DFT results

We ran r2SCAN+D4 on Au2AlGaS4 in I-4 and found that its direction-averaged hole mass mh (harmonic mean) is 0.474 m0.